DFT results

formula  system  functional  remark  result
NH₂ adsorbed on Ru(0001) already carrying 5.9 NH adsorbates per square nanometre  1.02 nm² cell  rev-vdW-DF2  the layer rearranges into a lower form than its reference  closest N(ads)–Ru(surf) contact 2.10 Å; d_N–H of the adsorbed species 1.02 Å
SiMe3(NMe2) adsorbed on bare RuAl(110)  coverage 1.00 per nm², intact  r2SCAN+rVV10  -  shortest bond length between an N atom of the adsorbate and an Ru atom of the surface 2.40 Å; shortest bond length between an H atom of the adsorbate and an Ru atom of the surface 2.07 Å; largest Si-N bond length change, adsorbed minus free molecule 0.081 Å; largest C-N bond length change, adsorbed minus free molecule 0.036 Å; largest C-H bond length change, adsorbed minus free molecule 0.025 Å